AuNb₂C (P6₃/mmc) (+1% biaxial strain in the (11-20) plane) was studied in DFT-PBEsol, where its calculated energy gap equals 0.0 eV.
Within DFT-HSE06, Hg₂PbMgTe₄ (I4̄2m) (on the lattice of MgCdHg2Te4) is found to have a calculated energy gap of 0.7 eV.